Simulation summary

1. Ir₃Sn₂Ti₂ [R3m, #160]: r²SCAN ρλ product along the least favorable axis 42.5 ×10⁻¹⁶ Ω m², spin polarization of the current 100 %
2. TiV [P2₁/m, #11]: r²SCAN ρλ product along the least favorable axis 27.4 ×10⁻¹⁶ Ω m²
3. Ba3Pd4Zn2In2 [P-3m1]: r²SCAN ρλ product along the least favorable axis 42.6 ×10⁻¹⁶ Ω m²
4. H₂Li₂Pt [Immm, #71]: r²SCAN ρλ product along the least favorable axis 492 ×10⁻¹⁶ Ω m²